| crystal | system | theory | remark | result |
|---|---|---|---|---|
| amorphous InGaZnO4 (a-InGaZnO4) | O atom (neighbours Zn at 1.93 Å (which has 4 O), Zn at 2.04 Å (5 O), In at 2.12 Å (5 O)), defect-free, melt-quenched sample 3, broadened by 1 eV, energy scale aligned to the experimental peak of ZnO | LAK with a full core hole on r2SCAN geometries | such values missed their lab check; a learned potential made the glass | photon energy at which the O K-edge absorption cross section first reaches 0.25 Mb 530.95 eV; center of gravity of the O K-edge absorption from 528 to 548 eV 538.26 eV; O K-edge XANES peak energy (peak 1 of 4) 534.0 eV; O K-edge absorption peak energy (2nd of 4 peaks) 535.9 eV; position of the 3rd of 4 oxygen K-edge X-ray absorption peaks 538.9 eV; O K-edge NEXAFS peak position (4th of 4) 544.8 eV |
| (33-68) symmetric tilt boundary about the [1-100] axis in hexagonal close-packed Ru | - | r2SCAN | - | largest cavity radius, center to nearest nucleus 2.26 angstrom |
| gaseous SbO(OH)⁺ | doublet, cation of: hydroxooxoantimony | ωB97X-D3(BJ) | - | harmonic normal-mode frequency no. 1 of 6 counted from the lowest 196 1/cm; harmonic normal-mode frequency no. 2 of 6 counted from the lowest 468 1/cm; harmonic normal-mode frequency no. 3 of 6 counted from the lowest 679 1/cm; harmonic normal-mode frequency no. 4 of 6 counted from the lowest 732 1/cm; harmonic normal-mode frequency no. 5 of 6 counted from the lowest 811 1/cm; harmonic normal-mode frequency no. 6 of 6 counted from the lowest 3781 1/cm |
| amorphous TiO2 with 4.1 OH per nm² | reaction Mo(MeCp)(CO)2(NO) → Mo(MeCp)(CO)(NO)* + CO (Mo(MeCp)(CO)2(NO) = dicarbonyl(methylcyclopentadienyl)(nitrosyl)molybdenum), 1.46 nm² cell | rev-vdW-DF2//r2SCAN+rVV10 | not checked against measurements; one patch of a glass that a learned potential made | reaction energy to the adsorbed products, relative to the separated reactants 0.46 eV; ΔE, separated reactants → separated products 0.57 eV; annealed-surface reaction energy, separated reactants to separated products 0.43 eV; reaction energy for desorption of the gaseous product 0.11 eV |